Crystal, Symmetry, Functional, Result
orthorhombic MnTaNbO₆, "P2₁2₁2, No. 18", r2SCAN+U, elastic tensor component C44 62.3 GPa; elastic tensor component C55 76.7 GPa; elastic tensor component C66 82.7 GPa
monoclinic Pb₂TmSbO₆, "C2/c, No. 15", r²SCAN, elastic tensor component C44 77.6 GPa; elastic tensor component C55 73.7 GPa; elastic tensor component C66 65.2 GPa; elastic tensor component C15 -7.6 GPa; elastic tensor component C25 19.9 GPa; elastic tensor component C35 6.7 GPa